Simulation summary

Formula  Symmetry  Functional  Result
Mn1 Nb1 O4  C2/m, #12  r²SCAN+U  b-axis electron effective mass 0.46 m_0; m_e* at 27° from [101] 4.3 m_0
ordered Ba0.6Ca0.4  Cmcm, #63  r2SCAN  elastic constant C44 6.3 GPa; elastic constant C55 6.6 GPa; elastic constant C66 7.0 GPa
Hf4Ni3Al16  P4/mmm  r2SCAN  ΔE_f -0.41 eV atom⁻¹
Al1 Ba1 Si1  Pnma, #62  r2SCAN  interband part of Im ε(ω) at a photon energy of 0.5 eV 34; interband part of Im ε(ω) at a photon energy of 0.75 eV 20; interband part of Im ε(ω) at a photon energy of 1 eV 19; interband part of Im ε(ω) at a photon energy of 1.25 eV 18; interband part of Im ε(ω) at a photon energy of 1.5 eV 13; interband part of Im ε(ω) at a photon energy of 2 eV 9.9